Computed values

compound, system, functional, remark, log10 of the rate constant for non-dissociative desorption in s⁻¹ at 150 °C, log10 of the rate constant for non-dissociative desorption in s⁻¹ at 250 °C, log10 of the rate constant for non-dissociative desorption in s⁻¹ at 350 °C, log10 of the rate constant for non-dissociative desorption in s⁻¹ at 450 °C
amorphous SiO2 with 4.1 OH groups per square nanometer and the Mo(CO)5 adsorbate left when Mo(CO)6 reacts and CO leaves, "H2 adsorbed, surface cell area 1.45 nm²", transition-state theory on ωB97M-V//r2SCAN+rVV10, not checked against measurements; one patch of a glass that a learned potential made; the slab has a lower form, 11.7, 11.7, 11.6, 11.5